| Formula | Space group | Case | Method | Remark | Result |
|---|---|---|---|---|---|
| Ga₄SnSb₂S | I4̄2m, tetragonal | - | PBEsol | - | formation energy -0.16 eV atom⁻¹ |
| Ba₃NAs | P6₃/mmc, hexagonal | - | PBEsol | doubtful: the cell is unstable against strain in DFT | elastic modulus C11 71.13 GPa; elastic modulus C12 16.45 GPa; elastic modulus C13 9.80 GPa; elastic modulus C33 82.58 GPa; elastic modulus C44 -10.40 GPa |
| Hg₂Zn₄TeSSe₄ | C2, monoclinic | - | r²SCAN+D4+SOC | - | formation energy -0.61 eV atom⁻¹ |
| B2 NiMn | Pm3̄m, cubic | under uniaxial strain of +1.5% in the [001] direction | r²SCAN | - | N(E) within ~0.2 eV of EF 0.505 states/eV per atom; ⟨vF⟩ 4.305 10⁵ m/s; spin polarisation in the vicinity of the Fermi level -36.16 %; largest local magnetic moment (spin contribution) 3.871 μB; elastic strain energy 0.757 meV per atom; uniaxial stress (+ tensile, − compressive) 0.827 GPa |
| YAl₂Si₂ | C2/m, monoclinic | - | PBEsol | - | cell parameter a 5.604 angstrom; cell parameter along the b axis 5.611 angstrom; length of lattice vector c 6.282 angstrom; theoretical density 3.725 g/cm^3; average nearest-neighbor distance ⟨dNN⟩ 2.584 angstrom; conventional unit cell angle β 116.1 degrees |
| KRuF6 | P312 | - | SCAN | - | calculated band gap Eg 2.26 eV |
| Ga5N2As2Sb | R3m | +1% biaxial strain in the (0001) plane | r²SCAN | without LO-TO splitting | highest optical phonon frequency at Γ 631 1/cm |
| CdTi₂C | R3m, rhombohedral | - | r²SCAN+SOC | - | N(E) within ~0.2 eV of EF 0.550 states/eV per atom; ⟨vF⟩ 3.426 10⁵ m/s |